Calculated properties

Task: estimate the PBEsol result for MnFe14Al in #65 (ε_[001] = +1%, uniaxial).
Answer: lattice parameter a 5.567 Å, b 7.913 Å, unit-cell parameter c 7.985 Å, density 8.154 g/cm³, nearest-neighbor distance averaged over all atoms 2.411 Å and min. Al–1NN distance 2.419 Å